PBEsol+D3 run on rhombohedral ordered AlSe₀.₅S₀.₅ [#160], atomically thin sheet, 4-layer slab (remark: doubtful) finished: E_vac − E_VBM = 5.5 eV
GGA-PBEsol run on (001)-oriented wolframite-type ZnWO₄ surface, film thickness 9.8 Å finished: E_vac − E_VBM = 7.8 eV
GGA-PBE run on (112̄0)-oriented trigonal InAl₂As₃ surface [#156], film thickness 4.1 Å finished: E_vac − E_VBM = 5.5 eV
r²SCAN+D3(BJ) run on (112̄0)-oriented rhombohedral KYS₂ surface [#166], film thickness 8.1 Å finished: E_vac − E_VBM = 4.9 eV
GGA-PBEsol run on Ga3PAsSb [P3m1], (11-20) surface, 4.1 Å film finished: E_vac − E_VBM = 5.2 eV
GGA-PBE run on (112̄0)-oriented rhombohedral ordered In₀.₅Ga₀.₅As₀.₅Sb₀.₅ surface [#160], film thickness 8.8 Å finished: E_vac − E_VBM = 4.7 eV
GGA-PBEsol run on (100)-oriented tetragonal Ag₂S surface [#96], film thickness 4.5 Å finished: E_vac − E_VBM = 4.9 eV
GGA-PBE run on TiVO4 [Cmmm], (010) surface, 6.6 Å film finished: E_vac − E_VBM = 5.2 eV